Computed values

compound	symmetry	system	method	remark	result
BN	F-43m	recoiling N atom, bonded to 4 B, 184-atom cell at 0 K, kicked about 3° off [110], 33° from pointing at a bonded neighbour, on a line that passes 0.1 Å from the N atom 2.5 Å ahead, one trajectory after a recoil of 29.7 eV	r²SCAN molecular dynamics	-	potential energy relative to the perfect crystal at 26.81 fs 23.16 eV; potential energy relative to the perfect crystal at 38.47 fs 22.77 eV; potential energy relative to the perfect crystal at 57.71 fs 20.76 eV; potential energy relative to the perfect crystal at 86.52 fs 21.86 eV; potential energy relative to the perfect crystal at 131.61 fs 19.73 eV
InGaAs₂	-	Ga recoil, CuAu-ordered zinc-blende lattice, recoiling atom coordinated by 4 As, 144-atom supercell at 0 K, launched along [-0.41 -1 -0.02] (41° from the nearest bonded neighbour), 1.3 Å impact parameter on the As atom 4.7 Å ahead, one trajectory, recoil energy 24.8 eV	r2SCAN	not checked against measurements	excess potential energy ΔE_pot over the pristine lattice at the trajectory's highest-energy snapshot 18.51 eV